r²SCAN run on amorphous In-Zn oxide (In:Zn = 1:1), O atom (bonded to 2 In and 2 Zn; 3.61 Å from the defect) at an O vacancy holding two H (charge +2; as one H on metal and a hydroxyl; the missing O was bonded to 3 In and 1 Zn; nearest metals Zn at 1.8 Å, In at 2.2 Å, In at 2.3 Å, In at 2.8 Å and In at 3.0 Å) (remark: not checked against measurements; a learned potential made the glass; without the cell's charged background, about 0.2 eV higher per unit of positive charge; with the core hole its sign may differ) finished: initial-state ΔBE(O 1s) vs. the O mean in the defect-free film = 0.37 eV, O 1s binding energy shift without final-state effects, relative to the same atom in the absence of the defect = 0.04 eV
r²SCAN run on amorphous InZnO_x (In/Zn = 5/1), O atom (bonded to 3 In; 3.54 Å from the defect) at an O vacancy holding one H (charge +1; as H on metal; the missing O was bonded to 2 In and 2 Zn; nearest metals Zn at 1.9 Å, In at 2.2 Å, In at 2.3 Å, Zn at 2.7 Å and In at 3.8 Å) (remark: not checked against measurements; a learned potential made the glass; without the cell's charged background, about 0.2 eV higher per unit of positive charge; with the core hole its sign may differ) finished: initial-state ΔBE(O 1s) vs. the O mean in the defect-free film = -0.44 eV, O 1s binding energy shift without final-state effects, relative to the same atom in the absence of the defect = 0.07 eV